Simulation summary

PBEsol run on tetragonal (P42/nmc) Hf0.75Zr0.25O2 doped with 6.25 at.% Si (cation basis), stress-free, one quasi-random Hf23Zr7Si2O64 cell (remark: not checked against measurements; the tetragonal cell is distorted, and is tetragonal only on average) finished: shortest edge of the pseudocubic cell = 5.032 Å, middle edge of the pseudocubic cell = 5.046 Å, longest edge of the pseudocubic cell = 5.184 Å
PBEsol on HSE06 geometries run on m-HfO2, substitutional fluorine impurity at the oxygen site adjacent to a substitutional lanthanum impurity at the hafnium site, charge +1, spin 1/2, on the O site with 3 Hf at a mean 2.08 Å, about C1 symmetry, nucleus: Hf with 7 O at 2.01 to 2.32 Å, 2.11 Å from the atom with the most spin finished: net spin on the atom (in its Voronoi cell) = -0.009 electrons
r2SCAN run on HfC (Fm-3m, #225), in tension along [111], other stresses relaxed finished: lowest phonon frequency (over a small supercell's wavevectors without the translations, negative if imaginary, at 12.5% tensile strain) = 1.87 THz, lowest phonon frequency (over a small supercell's wavevectors without the translations, negative if imaginary, at 15% tensile strain) = 1.07 THz
r2SCAN+rVV10 run on single Ta atom adsorbed on the Au(111) surface at a biaxial tensile strain of 1.5% finished: distance to the nearest Au atom (at the easiest hop's saddle) = 2.48 Å, height above the clean surface's outermost atom (at the easiest hop's saddle) = 1.54 Å, Bader charge (at the easiest hop's saddle) = 1.32 e, magnitude of its Hirshfeld spin moment (at the easiest hop's saddle) = 0.98 μB
PBEsol ΔSCF on r2SCAN+rVV10 geometries run on clean wz-ZnO(10-10) surface, surface O atom (bonded to 3 Zn, and to Si of the adsorbate; 0.2 Å above the adsorbate-free surface's top heavy atom) beside reacted SiMe3Cl (split into C3H9Si (on O) and Cl (on Zn)), coverage 0.75 per nm² (remark: its lab check passed, but had no case like this; other products may be lower) finished: core-level O 1s binding energy (from the vacuum level of the adsorbate-free surface, calibrated to one measured line) = 536.64 eV, core-level O 1s binding-energy shift (relative to the substrate's own line) = 1.03 eV
r2SCAN+rVV10 run on single Mn adatom at a close-packed step on the Al(100) surface (remark: this method missed its lab check on metal adatoms; the adatom is metastable, as it's lower once it enters or rearranges the surface) finished: adsorption energy at the step's foot, from the free atom (negative if bound) = -2.942 eV
ωB97M-V/SMD//B3LYP-D4 run on first transition state for Sn-O bond cleavage by HF with H3O⁺ in the SnO2 cluster model Sn(OH)F2-OSn(OH)3 in water, 3 further explicit waters, etchant at 1 mol/L, its parts already together, a path on which the metal first binds the new group; at this point: Sn-F forms and H transfer (remark: the vibrations don't confirm a saddle) finished: Sn-O Wiberg bond order (bond to the leaving group) = 0.41, intrinsic atomic orbital charge on the central Sn = 2.09 e, intrinsic atomic orbital charge on the leaving O = -0.85 e
LAK ΔSCF on r2SCAN geometries run on O-enriched TiN(001)/monoclinic HfO2(010)/TiN(001) heterostructure (O excess of 7.5 nm⁻²), Hf atom (bonded to 7 O at 2.01 to 2.30 Å; 3.1 Å from the defect's centre; 3.1 Å into the monoclinic HfO2(010) from the electrode's outer plane) at interstitial H (2.1 Å into the monoclinic HfO2(010) from the electrode's outer plane) in a stack (remark: atoms' shifts narrowly missed their lab check; one small model of the interface; the frozen core made Hf's shifts 21% too large in test molecules) finished: core-level Hf 4f binding-energy shift (relative to the same atom without the defect) = 0.34 eV
r2SCAN ΔSCF run on amorphous ternary oxide containing indium and zinc in a mole ratio of 2 to 1, O atom (of those within 4 Å) whose 1s level changes most at an O vacancy holding one H (charge -1; with two electrons trapped on metals) (remark: not checked against measurements; a learned potential made the glass; without the cell's charged background, about 0.2 eV higher per unit of positive charge; most sites may ionize in a larger cell; some sites aren't minima in HSE06; some sites include a lasting rearrangement of the glass; most sites are probably less stable than at charge +1) finished: core-level O 1s binding-energy shift (relative to its element's mean in the defect-free film, mean over 22 sites) = -0.32 eV, core-level O 1s binding-energy shift (relative to its element's mean in the defect-free film, lowest of 22 sites) = -1.08 eV, core-level O 1s binding-energy shift (relative to its element's mean in the defect-free film, highest of 22 sites) = 0.21 eV, core-level O 1s binding-energy shift (relative to its element's mean in the defect-free film, mean over the 4 sites where it's bonded to 2 In and 1 Zn) = -0.80 eV, core-level O 1s binding-energy shift (relative to its element's mean in the defect-free film, mean over the 6 sites where it's bonded to 3 In) = -0.54 eV, core-level O 1s binding-energy shift (relative to its element's mean in the defect-free film, mean over the 3 sites where it's bonded to 3 In and 1 Zn) = 0.10 eV
HSE06 run on Al2SbAs (P-4m2), W on Al's site, an ordered alloy finished: zero phonon line (hole capture at charge 0) = 0.76 eV, relaxation energy (hole capture at charge 0) = 0.22 eV, mean phonon energy (hole capture at charge 0) = 26 meV, lower bound on the Huang Rhys factor (hole capture at charge 0) = 8.2, classical barrier to nonradiative capture (hole capture at charge 0) = 0.34 eV, emission peak if radiative (hole capture at charge 0) = 0.54 eV
RPBE//rev-vdW-DF2 run on the reaction Ti(CH3)2Cp2(g) + 2 SiHCl3(g) + 6 H2(g) → TiSi2(s) + 6 C2H4(g) + 6 HCl(g) (remark: this method missed its lab check, putting depositions too far uphill) finished: electronic reaction energy = 3.94 eV, reaction free energy with each gas at 1 bar (200 °C) = 1.59 eV, reaction free energy with each gas at 1 bar (300 °C) = 1.01 eV, reaction free energy with each gas at 1 bar (400 °C) = 0.46 eV
r2SCAN with HSE06 band edges run on ferroelectric NbLiO3, substitutional cadmium impurity at the lithium site (remark: a further charge may be stable; this method missed its lab check) finished: highest stable charge = 1 e, lowest stable charge = 0.00 e
r2SCAN+rVV10 run on TiN(111) with a full layer of O on the sites of the next N layer and H on one O in three, band of the symmetric Ti-O stretch of O bonded to three Ti (mixed with the symmetric Ti-O stretch of OH bonded to three Ti; the higher in wavenumber of 2 such; one mode per cell), 0.9 nm² cell (remark: an idealized termination) finished: mean length of the stretching bonds = 1.970 Å, Cartesian force constant between the bond's two atoms (along the bond) = 4.7 eV/Å²
r2SCAN run on amorphous ternary oxide containing indium and gallium in a mole ratio of 1 to 5, In atom (bonded to 6 O; 3.95 Å from the defect) at an O vacancy holding one H (charge -1; as H on metal; the missing O was bonded to 1 In and 2 Ga; nearest metals Ga at 1.3 Å, Ga at 2.0 Å, In at 2.2 Å, Ga at 3.5 Å and Ga at 3.6 Å) (remark: such values missed their lab check, which had only other elements; a learned potential made the glass; metals trap two of the electrons, and in HSE06 such forms are almost never as stable as charge +1) finished: quadrupole coupling C_Q of ¹¹⁵In = 250 MHz, field-gradient asymmetry η = 0.73
DD-PBE0 on HSE06 geometries run on sapphire (Al2O3), substitutional carbon impurity at the oxygen site adjacent to a substitutional fluorine impurity at the oxygen site, charge 0, spin 1/2, about C1 symmetry finished: net spin on all the Al atoms = 0.11 electrons, net spin on all the C atoms = 0.74 electrons, net spin on all the F atoms = 0.00 electrons, net spin on all the O atoms = 0.15 electrons
PBEsol on HSE06 geometries run on rutile (TiO2), substitutional osmium impurity at the titanium site, charge -1, spin 1/2, about C2h symmetry, nucleus: Ti with 6 O at 1.87 to 2.05 Å, 2.84 Å from the atom with the most spin, mean of 2 alike finished: net spin on the atom (in its Voronoi cell) = -0.004 electrons
ωB97M-V/SMD//B3LYP-D4 run on the intermediate in the aqueous cleavage of the Si-O bond of Si(OH)3-OGe(OH)3 (a cluster model of SiGe's oxide) by water (helped by NH3), 3 further explicit waters, etchant at 1 mol/L, associative path; at this point: adduct finished: Si-O Wiberg bond order (bond to the leaving group) = 0.50, intrinsic atomic orbital charge on the central Si = 1.86 e, intrinsic atomic orbital charge on the leaving O = -0.97 e
harmonic transition-state theory on r2SCAN+rVV10//rev-vdW-DF2 run on surface reaction SiCl2N(CH3)2_ads → SiClN(CH3)2_ads + Cl_ads on tetragonal MoSi2(110) terminated by both Mo and Si atoms (remark: the same calculation in rev-vdW-DF2 missed its lab check on barriers; no saddle was found on the path) finished: log10 of the forward rate constant in s⁻¹ (200 °C) = 11.7, log10 of the forward rate constant in s⁻¹ (300 °C) = 12.4, log10 of the forward rate constant in s⁻¹ (400 °C) = 12.8, log10 of the backward rate constant in s⁻¹ (300 °C, per site at unit coverages) = 9.1
r2SCAN run on cubic Y2O3 (Ia-3, #206), substitutional aluminum impurity at the yttrium site adjacent to an oxygen interstitial, charge 0, on the Y site with 6 O at 2.25 to 2.33 Å finished: Bader charge of Y (one atom 4.0 Å from the defect's centre) = 2.19 e, Bader charge of O (one atom 5.1 Å from the defect's centre) = -1.46 e, Bader charge of O (one atom 5.5 Å from the defect's centre) = -1.47 e
r2SCAN+rVV10//rev-vdW-DF2 run on adsorbed CHCCHCHC on Pt(111) (remark: the same calculation in rev-vdW-DF2 missed its lab check) finished: formation energy (against CH4(g) and H2(g)) = 5.79 eV
r2SCAN run on rutile GeO2 (P42/mnm) with F on 2.08% of the O sites (1.5×10²¹ cm⁻³), periodic array of neutral dopants, at the undoped r2SCAN lattice, no spin-orbit coupling (remark: not checked against measurements) finished: number of free electrons per dopant = 1
RPBE//rev-vdW-DF2 run on reaction of adsorbed cyclo[CCH(O)CH2CH2CCHCHCH2] with adsorbed O to adsorbed cyclo[CCH(O)CH2CH2CCHCHCH] and OH on Rh(100) finished: activation barrier from the separately adsorbed reactants = 1.11 eV
r2SCAN+rVV10 run on a 3-atom Cu cluster on Si(100)-(2×1), with one Cl on each dimer atom, lowest form found, unreacted with the surface (remark: this method missed its lab check; an atom lies within the surface; includes the cost of raising sunken adatoms to the surface; rests on an intact structure that is metastable against reacting with the surface; the flat form isn't level) finished: binding energy per atom against isolated adatoms (positive if bound) = 0.42 eV, energy to detach one atom as an isolated adatom = 0.73 eV
HSE06 run on N_O near the a-SiO2/a-InGaZnO4 interface, 5.5 Å into the amorphous SiO2 from interface 1, at a site bonded to 2 Si (remark: one site in one model; includes a wider rearrangement of the stack; not converged with the cell's size; an unsure charge correction; this method missed its lab check) finished: transition level above valence band of amorphous SiO2 (+3/+2) = 1.84 eV, transition level below conduction band of amorphous SiO2 (+3/+2) = 5.63 eV
r2SCAN run on wurtzite AlN alloyed with Zn and Zr at 8.33% and 8.33% of the cation sites, respectively, (0001) film at 0% biaxial strain, one quasi-random Al40Zn4Zr4N48 cell, uniform polarization reversal through the layered hexagonal structure (remark: not checked against measurements) finished: switching barrier = 362.3 meV per formula unit, energy of the reversed state relative to the start, with the dopants left in place = 1.2 meV per formula unit, spontaneous polarization (half the charge switched along c) = 125.0 μC/cm²
LAK on r2SCAN geometries run on amorphous In-Ga-Zn oxide (In:Ga:Zn = 3:1:1), In atom (bonded to 6 O; 3.78 Å from the defect) at an O vacancy (charge +2; the missing O was bonded to 2 In and 1 Ga; nearest metals Ga at 2.1 Å, In at 2.2 Å, In at 2.3 Å, In at 3.2 Å and Zn at 3.3 Å) (remark: such values missed their lab check, which had only other elements; a learned potential made the glass; includes a lasting rearrangement of the glass; the sign means little, as η is near 1) finished: quadrupole coupling C_Q of ¹¹⁵In = 97 MHz
PBEsol run on palladium cluster (n = 5) on a bare TaN(100) substrate in the distorted cubic phase, lowest heaped or upright form (remark: a soft, vacancy-free slab, unlike the real crystal) finished: shortest Pd-Pd distance within the cluster = 2.59 Å, shortest distance to a surface N atom = 2.16 Å, net Bader charge on the cluster = -0.97 e, net Hirshfeld spin moment on the cluster = 0.0 μB, adhesion energy against the free cluster frozen in this shape (positive if bound) = 9.84 eV
r2SCAN on r2SCAN+rVV10 geometries run on (0001) surface of ruthenium with every fcc hollow occupied by one hydrogen atom, N atom (bonded to 2 C and Al) of intact adsorbed Al(NMe2)3, coverage 0.99 per nm² (remark: a bond of the surface opens) finished: Bader charge of N (ground state) = -1.47 e
ωB97M-V/SMD//B3LYP-D4 run on the first intermediate in the aqueous cleavage of the Si-O bond of Si(OSiH3)F2-OSiH3 (a cluster model of SiO2) by water, 1 further explicit water, in pure water, associative path; at this point: adduct finished: Si-O Wiberg bond order (bond to the leaving group) = 0.71, intrinsic atomic orbital charge on the central Si = 1.98 e, intrinsic atomic orbital charge on the leaving O = -1.02 e
r2SCAN ΔSCF run on O-enriched TiN(001)/monoclinic ZrO2(010)/TiN(001) heterostructure (O excess of 5.5 nm⁻²), O atom (bonded to 3 Zr at 2.02 to 2.12 Å; 3.5 Å from the defect's centre; 4.2 Å into the monoclinic ZrO2(010) from the electrode's outer plane) at interstitial F (2.1 Å into the monoclinic ZrO2(010) from the electrode's outer plane) in a stack (remark: atoms' shifts narrowly missed their lab check; one small model of the interface; includes a wider rearrangement of the stack; the oxide's binding energies are probably too high) finished: core-level O 1s binding energy (from the Fermi level, calibrated to one measured line) = 530.34 eV
RPBE run on B at the [-111] Σ13 (431) symmetric tilt grain boundary in bcc W, one solute atom per 1.02 nm² (remark: only its sign in r2SCAN was checked against measurements) finished: Rice-Wang change in the work of separation per solute atom (negative if embrittling) (solute left where the cleavage finds it) = 0.65 eV
HSE06 run on nitrogen vacancy near the interface of (0001)-oriented GaN with HfO2, 0.9 Å into the GaN from interface 2, the N face, (000-1), of GaN against HfO2, at a site bonded to 3 Ga + 1 Hf (remark: one site in one model; one charge is only metastable; this method missed its lab check) finished: transition level above valence band of amorphous HfO2 (-1/-3) = 4.25 eV, transition level below conduction band of amorphous HfO2 (-1/-3) = 1.31 eV, transition level above valence band of GaN (-2/-3) = 3.38 eV, transition level below conduction band of GaN (-2/-3) = -0.17 eV, transition level above valence band of amorphous HfO2 (-2/-3) = 4.06 eV, transition level below conduction band of amorphous HfO2 (-2/-3) = 1.50 eV